{"compound": "B8BaMg", "space_group": "Pmn21", "method": "GGA-PBE", "remark": "doubtful", "average DOS within approximately ±0.4 eV of the Fermi level [states/eV per atom]": 0.053}
{"compound": "ReS8TaV2", "space_group": "P2/m", "method": "LDA", "average DOS within approximately ±0.4 eV of the Fermi level [states/eV per atom]": 0.586}
{"compound": "Cd3O8Sn5", "space_group": "Fmm2", "method": "GGA-PBE", "average DOS within approximately ±0.4 eV of the Fermi level [states/eV per atom]": 0.145}
{"compound": "Ga3HfNi12", "space_group": "P4/mmm", "method": "GGA-PBE", "remark": "doubtful", "average DOS within approximately ±0.4 eV of the Fermi level [states/eV per atom]": 0.770}
{"compound": "Ca3Cl2Cu2O4", "space_group": "I4/mmm", "system": "+2.4% [001] uniaxial strain, lateral dimensions fixed", "method": "GGA-PBEsol", "average DOS within approximately ±0.4 eV of the Fermi level [states/eV per atom]": 0.141, "total energy per atom referenced to zero strain [meV atom⁻¹]": 1.271, "uniaxial tensile stress (negative in compression) [GPa]": 1.048}
{"compound": "rock-salt mercury sulfide", "space_group": "Fm-3m", "system": "initial symmetry R3m", "method": "r²SCAN", "average DOS within approximately ±0.4 eV of the Fermi level [states/eV per atom]": 0.321}
{"compound": "AlMg5", "space_group": "P2/m", "method": "LAK", "average DOS within approximately ±0.4 eV of the Fermi level [states/eV per atom]": 0.347}
{"compound": "Ge8Lu4Pd", "space_group": "Pmm2", "system": "external pressure of 10 GPa", "method": "GGA-PBEsol", "average DOS within approximately ±0.4 eV of the Fermi level [states/eV per atom]": 0.321}
{"compound": "S10Ta3V", "space_group": "Pmm2", "system": "external pressure of 4 GPa", "method": "GGA-PBE", "average DOS within approximately ±0.4 eV of the Fermi level [states/eV per atom]": 0.440}
{"compound": "C5Si7", "space_group": "P3m1", "system": "at 6 GPa", "method": "vdW-DF", "remark": "doubtful: the k-mesh, or the interpolation on it, may be too coarse", "average DOS within approximately ±0.4 eV of the Fermi level [states/eV per atom]": 0.210}
{"compound": "Nb3AlC2", "space_group": "P63/mmc", "system": "-1.5% uniaxial strain along [0001]", "method": "GGA-PBEsol", "average DOS within approximately ±0.4 eV of the Fermi level [states/eV per atom]": 0.304, "total energy per atom referenced to zero strain [meV atom⁻¹]": 2.587, "uniaxial tensile stress (negative in compression) [GPa]": -4.332}
{"compound": "ZrN", "space_group": "P63/mmc", "system": "started as NiAs type", "method": "r²SCAN", "average DOS within approximately ±0.4 eV of the Fermi level [states/eV per atom]": 0.327}
{"compound": "TaWMo2Se8", "space_group": "Cm", "method": "LDA", "remark": "doubtful", "average DOS within approximately ±0.4 eV of the Fermi level [states/eV per atom]": 0.268}
{"compound": "NbO8Ti3", "space_group": "C2/m", "system": "(100) plane strained biaxially by -1.2%", "method": "GGA-PBEsol", "remark": "doubtful: the average over energy may be far from the value at the Fermi level itself, and can even change the other way", "average DOS within approximately ±0.4 eV of the Fermi level [states/eV per atom]": 0.342}
{"compound": "CaTaCo5Ni5", "space_group": "Cmm2", "method": "GGA-PBE", "average DOS within approximately ±0.4 eV of the Fermi level [states/eV per atom]": 1.267, "degree of spin polarisation around E_F [%]": -44.07, "maximum local spin moment [μB]": 1.451}
{"compound": "WMo3S4Te4", "space_group": "Pm", "system": "+1.5% biaxial strain in the (001) plane", "method": "LDA", "average DOS within approximately ±0.4 eV of the Fermi level [states/eV per atom]": 0.374}
{"compound": "MoSeO6", "space_group": "Pmn21", "method": "GGA-PBE", "remark": "doubtful", "average DOS within approximately ±0.4 eV of the Fermi level [states/eV per atom]": 0.177}
{"compound": "Cu2O4Si", "space_group": "I41/amd", "system": "+1.5% [001] uniaxial strain, lateral dimensions fixed", "method": "GGA-PBEsol", "remark": "doubtful", "average DOS within approximately ±0.4 eV of the Fermi level [states/eV per atom]": 0.277, "uniaxial tensile stress (negative in compression) [GPa]": 0.478}
{"compound": "PtSSe", "space_group": "P-3m1", "system": "P-3m1 ordering, 25% unlike pairs", "method": "LDA", "remark": "doubtful", "average DOS within approximately ±0.4 eV of the Fermi level [states/eV per atom]": 0.211}
{"compound": "Ni10Si3Zn3", "space_group": "Amm2", "method": "r²SCAN", "average DOS within approximately ±0.4 eV of the Fermi level [states/eV per atom]": 0.482}
{"compound": "N2NbZr", "space_group": "Imma", "system": "+0.5% uniaxial deformation along [100]", "method": "GGA-PBEsol", "average DOS within approximately ±0.4 eV of the Fermi level [states/eV per atom]": 0.384, "total energy per atom referenced to zero strain [meV atom⁻¹]": 0.292, "uniaxial tensile stress (negative in compression) [GPa]": 1.796}
{"compound": "magnetite (ferroferric oxide)", "space_group": "Fd-3m", "method": "r²SCAN", "average DOS within approximately ±0.4 eV of the Fermi level [states/eV per atom]": 0.430, "maximum local spin moment [μB]": 3.788, "observed": "ordered moment 3.82 μB (single crystal, for Fe, 298 K, A (tetrahedral) site, 1.2% Ti, room temperature uncertain)"}
{"compound": "FeLiNbO4", "space_group": "Imma", "method": "GGA-PBE", "average DOS within approximately ±0.4 eV of the Fermi level [states/eV per atom]": 0.344, "degree of spin polarisation around E_F [%]": -86.26, "maximum local spin moment [μB]": 3.570}
{"compound": "monoclinic cobalt diantimonide", "space_group": "P21/c", "system": "+0.5% uniaxial deformation along [100]", "method": "GGA-PBE", "average DOS within approximately ±0.4 eV of the Fermi level [states/eV per atom]": 0.312, "total energy per atom referenced to zero strain [meV atom⁻¹]": 0.217, "uniaxial tensile stress (negative in compression) [GPa]": 0.796}
{"compound": "one-dimensional long-period superstructure Cu3Pd", "space_group": "P4/mmm", "method": "vdW-DF-C09", "average DOS within approximately ±0.4 eV of the Fermi level [states/eV per atom]": 0.284}
{"compound": "Sn2Te3S", "space_group": "Cm", "system": "+3% biaxial strain in the (010) plane, other dimensions held", "method": "LAK", "average DOS within approximately ±0.4 eV of the Fermi level [states/eV per atom]": 0.259}
{"compound": "CoCu2Ni4Pt", "space_group": "P3m1", "system": "external pressure of 7.5 GPa", "method": "GGA-PBE", "average DOS within approximately ±0.4 eV of the Fermi level [states/eV per atom]": 1.159, "degree of spin polarisation around E_F [%]": -62.09, "maximum local spin moment [μB]": 1.757}
{"compound": "TaW2N3", "space_group": "P-6m2", "system": "+2% uniaxial strain along [0001], other dimensions held", "method": "r²SCAN", "average DOS within approximately ±0.4 eV of the Fermi level [states/eV per atom]": 0.383}
{"compound": "tin ditelluride", "space_group": "Fd-3m", "method": "SCAN", "average DOS within approximately ±0.4 eV of the Fermi level [states/eV per atom]": 0.603}
{"compound": "B2N3Sc", "space_group": "P63/mmc", "method": "LDA", "average DOS within approximately ±0.4 eV of the Fermi level [states/eV per atom]": 0.221}
{"compound": "AlC4Nb6Si", "space_group": "P-6m2", "method": "GGA-PBE", "average DOS within approximately ±0.4 eV of the Fermi level [states/eV per atom]": 0.389}
{"compound": "CaIn", "space_group": "I4/mmm", "method": "RPBE", "average DOS within approximately ±0.4 eV of the Fermi level [states/eV per atom]": 0.442}